First-principles data

crystal & space group & functional & result \\
\hline
monoclinic Tl2NpPuSe4 & P2/m & r2SCAN+rVV10 & nearest-neighbour bond length d(Np–Se) 2.93 Å; nearest-neighbour bond length d(Pu–Se) 2.93 Å; nearest-neighbour bond length d(Tl–Se) 3.31 Å \\
orthorhombic AgTaO3 & Cmcm & r2SCAN & nearest-neighbour bond length d(Ta–O) 1.99 Å; nearest-neighbour bond length d(Ag–O) 2.44 Å \\
triclinic Co2F5 & P-1 & r2SCAN+U & nearest-neighbour bond length d(Co–F) 1.84 Å \\
tetragonal PdBi4 & P4/nbm & r2SCAN+rVV10 & nearest-neighbour bond length d(Pd–Bi) 2.93 Å \\
orthorhombic Ti5Si2Sb2 & Cmce & r2SCAN & NN Si–Si separation 2.45 Å; nearest-neighbour bond length d(Ti–Si) 2.58 Å; nearest-neighbour bond length d(Ti–Sb) 2.79 Å \\
Ca7Pd4Sn13 & P4/m & r2SCAN & nearest-neighbour bond length d(Pd–Sn) 2.64 Å; NN Sn–Sn separation 2.83 Å; nearest-neighbour bond length d(Ca–Sn) 3.21 Å \\
orthorhombic C3H8CoN2O6 & P2_12_12_1 & r2SCAN+U+rVV10 & nearest-neighbour bond length d(N–H) 1.02 Å; nearest-neighbour bond length d(H–C) 1.10 Å; nearest-neighbour bond length d(C–O) 1.25 Å; nearest-neighbour bond length d(Co–O) 2.06 Å \\
tetragonal EuIrGeH & P4/nmm & r2SCAN & nearest-neighbour bond length d(Eu–H) 2.39 Å; nearest-neighbour bond length d(Ir–Ge) 2.46 Å \\